Calculated properties

compound & space group & system & theory & result \\
\hline
CaNiCu₂ intermetallic & R3m & - & SOGGA & DOS within ~0.2 eV of EF 0.449 states/eV per atom; Fermi velocity averaged over the Fermi surface 5.567 10⁵ m/s \\
CaMgAu₂ intermetallic & P4/mmm & +2.4% shear strain between [100] and [001] & HSE06 & DOS within ~0.2 eV of EF 0.355 states/eV per atom; Fermi velocity averaged over the Fermi surface 8.778 10⁵ m/s; strain energy per atom 0.945 meV atom⁻¹; shear stress σs 0.591 GPa \\
CaScAg2Pb2 & P-3m1 & - & r2SCAN & DOS within ~0.2 eV of EF 0.460 states/eV per atom \\
ordered Hf₀.₅Zr₀.₅Zn & P4/mmm & - & HISS & DOS within ~0.2 eV of EF 0.209 states/eV per atom; Fermi velocity averaged over the Fermi surface 4.122 10⁵ m/s; arithmetic mean of the Voigt and Reuss shear moduli 62.47 GPa; Young's modulus E in the Hill approximation 159.5 GPa; ν (Hill average) 0.277; aggregate compressional wave velocity VP 4.700 km s⁻¹ \\
RuRh₂Pt intermetallic & I4/mmm & - & PBEsol & DOS within ~0.2 eV of EF 1.107 states/eV per atom; Fermi velocity averaged over the Fermi surface 4.708 10⁵ m/s; arithmetic mean of the Voigt and Reuss shear moduli 182.1 GPa; Young's modulus E in the Hill approximation 456.6 GPa; elastic tensor component C11 488.8 GPa; elastic tensor component C12 223.0 GPa \\
WTa2Ru5 & Fmm2 & - & HSE06 & DOS within ~0.2 eV of EF 0.586 states/eV per atom \\
ZrAuZn & P63/mmc & - & HSEsol & DOS within ~0.2 eV of EF 0.421 states/eV per atom \\
Sc₃S₂ (scandium sulfide) & R-3m & - & HSE06 & DOS within ~0.2 eV of EF 0.567 states/eV per atom; arithmetic mean of the Voigt and Reuss shear moduli 56.52 GPa; Young's modulus E in the Hill approximation 140.5 GPa; elastic tensor component C11 169.9 GPa; elastic tensor component C12 34.12 GPa; elastic tensor component C13 63.73 GPa \\